DFT results

Formula	Space group	System	Functional	Remark	Surface energy [J/m²]
Ni2SnTi	No. 225	(110) surface, film thickness 4.3 Å	N12	doubtful: it includes the strain energy of another functional's geometry	1.72